First-principles data

| compound | symmetry | functional | magnetic moment [μB per atom] |
|---|---|---|---|
| Ti$_8$Si$_2$Sb | #12 | r²SCAN | 0.00 |
| KMnCrCl6 | P-31c | r2SCAN+U+rVV10 | 0.89 |
| C$_{12}$H$_8$Br$_2$MnN$_4$ | #58 | r2SCAN+rVV10 | 0.00 |
| Ba$_3$FeN$_3$ (barium iron nitride) | #176 | r²SCAN | 0.00 |
| Sc$_2$Co$_5$SnB$_2$ (scandium cobalt tin boride) | #127 | r²SCAN | 0.06 |
| K$_4$SrPu$_3$O$_{12}$ (potassium strontium plutonium oxide) | #148 | r2SCAN+U | 0.30 |
| BaInO$_3$ (barium indium oxide) | #221 | r²SCAN | 0.20 |
| SrCeVO$_4$ (strontium cerium vanadium oxide) | #107 | r2SCAN+U | 0.00 |
| La$_4$PtIn intermetallic | #216 | r²SCAN | 0.16 |
| Hf4Fe2Sn5 | P2/m | r²SCAN | 0.00 |
| Y10IrSb5 | Pmc21 | r2SCAN+rVV10 | 0.14 |
| LaFeIrO6 | P312 | r2SCAN+U | 0.00 |
| CoNiPd$_2$ intermetallic | #123 | r²SCAN | 0.90 |
| La$_3$Ni$_2$Rh$_7$ intermetallic | #166 | r²SCAN | 0.00 |
| Sc$_6$PS$_2$ | #12 | r²SCAN | 0.00 |
| U2Co3IrP4 | P-4m2 | r²SCAN | 0.00 |
| Fe10ZnAl5 | I422 | r²SCAN | 0.00 |
| Na$_2$Mn$_2$VSe$_6$ (sodium manganese vanadium selenide) | #12 | r²SCAN | 0.82 |
| AgCoF$_3$ (silver cobalt fluoride) | #167 | r2SCAN+U | 0.00 |
| Li$_2$AgTcF$_8$ (lithium silver technetium fluoride) | #65 | r²SCAN | 0.00 |
| Zr2CoGa3 | Cm | r²SCAN | 0.00 |
| Li$_3$Y$_2$MnS$_6$ (lithium yttrium manganese sulfide) | #2 | r²SCAN | 0.33 |
| Co$_3$Zn$_2$ intermetallic | #166 | r²SCAN | 0.32 |
| Ba$_3$SrRh$_2$O$_9$ (barium strontium rhodium oxide) | #164 | r²SCAN | 0.27 |